4H-silicon carbide (P63mc), pair made of interstitial H and a substitutional O impurity at the C site (H_i–O_C), 4H polytype, charge -1, on the C site with 4 Si at 1.89 Å, atom: Si with 1 H at 1.63 Å, 1 O at 1.70 Å and 3 C at 1.86 to 1.94 Å, 1.6 Å from the defect; r2SCAN ΔSCF (remark: such values missed their lab check; the frozen core may make Si's shifts 10 to 20% too large); core-level Si 2p binding-energy shift (relative to the same site in the perfect crystal) 0.03 eV; core-level Si 2p binding-energy shift (relative to the mean over Si's sites in the perfect crystal) 0.05 eV; initial-state part of the Si 2p shift (relative to the same site in the perfect crystal) -0.01 eV; final-state (screening) part of the Si 2p shift (relative to the same site in the perfect crystal) 0.04 eV
SiO2 on Si0.75Ge0.25(001) strained to Si, Si atom (bonded to 2 Si at 2.35 Å and 1 Ge at 2.55 Å; 2.0 Å from the defect's centre; 7.9 Å into the Si0.75Ge0.25 from the interface) at a Si vacancy (charge 0; 8.9 Å into the Si0.75Ge0.25 from the interface) in a stack; r2SCAN ΔSCF on HSE06 geometries (remark: atoms' shifts narrowly missed their lab check; one small model of the interface; the alloy is an ordered stand-in; the frozen core made Si's shifts 12% too large in test molecules; not converged with the cell's size); core-level Si 2p binding-energy shift (relative to the mean line inside the Si0.75Ge0.25 without the defect) -0.12 eV
SiO2 on Si(001) under 1.5% biaxial compression, Si atom (bonded to 4 Si at 2.34 to 2.58 Å; 2.1 Å from the defect's centre; 6.3 Å into the Si from the interface) at a Si vacancy (charge -1; spin moment 1 μB; 7.7 Å into the Si from the interface) in a stack; HSE06 ΔSCF (remark: atoms' shifts narrowly missed their lab check; one small model of the interface; the mean of any spin-split line; the frozen core made Si's shifts 12% too large in test molecules; not converged with the cell's size); core-level Si 2p binding-energy shift (relative to the same atom without the defect) -0.69 eV
monoclinic zirconia, pair made of a substitutional Si impurity at the Zr site and a substitutional Al impurity at the Zr site (Si_Zr–Al_Zr), charge -1, atom: Si with 4 O at 1.65 to 1.67 Å, part of the defect; r2SCAN ΔSCF (remark: such values missed their lab check; the frozen core may make Si's shifts 10 to 20% too large); core-level Si 2p binding-energy shift (relative to Si on Zr's site at charge 0) -0.64 eV; initial-state part of the Si 2p shift (relative to Si on Zr's site at charge 0) -0.71 eV; final-state (screening) part of the Si 2p shift (relative to Si on Zr's site at charge 0) 0.07 eV
HfSiO4/Si(001) stack, Si atom (bonded to 3 O at 1.60 to 1.65 Å and 1 Si at 2.39 Å; 1.3 Å from the defect's centre; 6.2 Å into the amorphous HfSiO4 from the interface) at an O vacancy (charge 0; 5.7 Å into the amorphous HfSiO4 from the interface) in a stack; PBEsol ΔSCF on HSE06 geometries (remark: atoms' shifts narrowly missed their lab check; one small model of the interface; the frozen core made Si's shifts 12% too large in test molecules; includes this model's interface dipole); core-level Si 2p binding-energy shift (relative to the mean line inside the Si without the defect) 2.29 eV; initial-state part of the Si 2p shift (relative to the mean line inside the Si without the defect) 0.76 eV; final-state (screening) part of the Si 2p shift (relative to the mean line inside the Si without the defect) 1.53 eV
silicon, pair made of interstitial Li and a substitutional Au impurity (Li_i–Au_Si), charge -2, atom: Si with 3 Si at 2.33 to 2.36 Å, 1 Au at 2.40 Å and 1 Li at 2.69 Å, 2.4 Å from the defect; r2SCAN ΔSCF (remark: such values missed their lab check; one k-point can split like atoms by about 0.3 eV; the frozen core may make Si's shifts 10 to 20% too large); core-level Si 2p binding-energy shift (relative to the perfect crystal) -1.11 eV; initial-state part of the Si 2p shift (relative to the perfect crystal) -1.06 eV; final-state (screening) part of the Si 2p shift (relative to the perfect crystal) -0.05 eV
non-crystalline SiO2 layer over a non-crystalline InGaZnO4 underlayer, Si atom (bonded to 1 F at 1.57 Å and 3 O at 1.60 to 1.61 Å; bonded to the added F; 5.6 Å into the amorphous SiO2 from the other interface) at an O vacancy with added F (charge +1; 5.7 Å into the amorphous SiO2 from the interface) in a stack; PBEsol ΔSCF on HSE06 geometries (remark: atoms' shifts narrowly missed their lab check; one small model of the interface; the frozen core made Si's shifts 12% too large in test molecules); core-level Si 2p binding-energy shift (relative to the same atom without the defect) 0.45 eV; initial-state part of the Si 2p shift (relative to the same atom without the defect) 0.27 eV; final-state (screening) part of the Si 2p shift (relative to the same atom without the defect) 0.18 eV
non-crystalline HfO2 layer over a non-crystalline SiO2 underlayer, Si atom (bonded to 4 O at 1.58 to 1.72 Å; 4.2 Å from the defect's centre; 0.9 Å into the amorphous SiO2 from the interface) at interstitial H (charge +1; 0.9 Å into the amorphous SiO2 from the interface) in a stack; HSE06 ΔSCF (remark: atoms' shifts narrowly missed their lab check; one small model of the interface; the frozen core made Si's shifts 12% too large in test molecules); core-level Si 2p binding-energy shift (relative to the same atom without the defect) 0.32 eV